Relaxed structures from a DFT study of the reaction GeCl4(g) + H* → GeCl3* + HCl(g) (exchange with a surface group; the two bonds swap partners) at a surface Ge atom on H-covered Ge(001)-2×1

They can include metastable forms and reference structures, such as a clean host or a free molecule. Learned potentials proposed many of the starting structures, and made any amorphous part.

A slab (Cl3Ge113H47), relaxed in r2SCAN+rVV10 with the first 64 atoms held:
163
Lattice="16.001 0 0 0 16.001 0 0 0 25" pbc="T T F"
H 2 0.829 6
H 6 0.829 6
H 10.001 0.829 6
H 14.001 0.829 6
H 2 3.171 6
H 6 3.171 6
H 10.001 3.171 6
H 14.001 3.171 6
H 2 4.829 6
H 6 4.829 6
H 10.001 4.829 6
H 14.001 4.829 6
H 2 7.171 6
H 6 7.171 6
H 10.001 7.171 6
H 14.001 7.171 6
H 2 8.83 6
H 6 8.83 6
H 10.001 8.83 6
H 14.001 8.83 6
H 2 11.172 6
H 6 11.172 6
H 10.001 11.172 6
H 14.001 11.172 6
H 2 12.83 6
H 6 12.83 6
H 10.001 12.83 6
H 14.001 12.83 6
H 2 15.172 6
H 6 15.172 6
H 10.001 15.172 6
H 14.001 15.172 6
Ge 2 2 7
Ge 6 2 7
Ge 10.001 2 7
Ge 14.001 2 7
Ge 2 6 7
Ge 6 6 7
Ge 10.001 6 7
Ge 14.001 6 7
Ge 2 10.001 7
Ge 6 10.001 7
Ge 10.001 10.001 7
Ge 14.001 10.001 7
Ge 2 14.001 7
Ge 6 14.001 7
Ge 10.001 14.001 7
Ge 14.001 14.001 7
Ge 0 2 8.414
Ge 4 2 8.414
Ge 8.001 2 8.414
Ge 12.001 2 8.414
Ge 0 6 8.414
Ge 4 6 8.414
Ge 8.001 6 8.414
Ge 12.001 6 8.414
Ge 0 10.001 8.414
Ge 4 10.001 8.414
Ge 8.001 10.001 8.414
Ge 12.001 10.001 8.414
Ge 0 14.001 8.414
Ge 4 14.001 8.414
Ge 8.001 14.001 8.414
Ge 12.001 14.001 8.414
Ge 4.032 0 9.823
Ge 7.968 0 9.823
Ge 12.034 0 9.822
Ge 15.972 0 9.822
Ge 4.028 3.999 9.821
Ge 7.966 4.001 9.824
Ge 12.035 3.999 9.82
Ge 15.97 4.001 9.823
Ge 4.028 8 9.823
Ge 7.966 8.001 9.823
Ge 12.034 8 9.822
Ge 15.972 8.001 9.824
Ge 4.028 12.001 9.821
Ge 7.966 12 9.824
Ge 12.035 12.002 9.819
Ge 15.971 12 9.824
Ge 10.002 0 11.146
Ge 10.003 3.994 11.144
Ge 10 8 11.146
Ge 10.004 12.007 11.143
Ge 2.001 0 11.152
Ge 2 4.001 11.153
Ge 2 8 11.156
Ge 2 11.999 11.153
Ge 6 0 11.322
Ge 14.003 0 11.319
Ge 5.994 3.998 11.32
Ge 14 3.999 11.32
Ge 5.997 8.001 11.322
Ge 14.001 8 11.32
Ge 5.994 12.003 11.32
Ge 14.001 12.002 11.32
Ge 2.002 2 12.515
Ge 10.003 1.998 12.511
Ge 2.003 5.999 12.519
Ge 10.006 5.996 12.505
Ge 2.004 10.001 12.52
Ge 10.008 10.006 12.503
Ge 2.002 14 12.515
Ge 10.003 14.003 12.511
Ge 5.997 2 12.786
Ge 14.005 1.998 12.782
Ge 5.978 5.998 12.782
Ge 14.003 6 12.782
Ge 5.978 10.003 12.782
Ge 14.004 10.001 12.782
Ge 5.998 14.001 12.786
Ge 14.005 14.002 12.782
Ge 8.107 5.961 14.045
Ge 8.109 10.041 14.042
Ge 0.12 2 14.074
Ge 3.88 2.002 14.079
Ge 8.12 1.999 14.069
Ge 11.886 1.997 14.069
Ge 0.115 5.998 14.072
Ge 3.874 6.004 14.094
Ge 11.882 5.991 14.073
Ge 0.116 10.002 14.073
Ge 3.876 9.995 14.097
Ge 11.884 10.01 14.072
Ge 0.12 14 14.074
Ge 3.881 13.998 14.079
Ge 8.121 14.003 14.069
Ge 11.887 14.004 14.069
Ge 8.768 8.002 15.223
Ge 0.752 -0.001 15.335
Ge 3.248 -0.001 15.337
Ge 8.754 0 15.333
Ge 11.249 0 15.333
Ge 0.751 4 15.337
Ge 3.247 3.999 15.346
Ge 8.76 3.988 15.342
Ge 11.251 3.993 15.336
Ge 0.739 8 15.33
Ge 11.268 8.001 15.338
Ge 0.751 12.001 15.337
Ge 3.247 12.001 15.347
Ge 8.761 12.012 15.341
Ge 11.252 12.008 15.335
Ge 3.23 7.999 15.357
H 0.214 -0.001 16.776
H 3.782 0 16.779
H 8.217 0 16.773
H 11.786 0 16.774
H 0.207 3.998 16.776
H 3.779 3.994 16.788
H 8.226 3.987 16.78
H 11.79 3.999 16.776
H 0.19 7.999 16.767
H 3.726 7.995 16.806
H 11.732 8.002 16.802
H 0.206 12.001 16.776
H 3.778 12.009 16.79
H 8.23 12.01 16.779
H 11.79 12.003 16.776
Ge 7.582 8.021 17.351
Cl 6.271 6.301 17.548
Cl 6.231 9.718 17.475
Cl 8.767 8.079 19.149
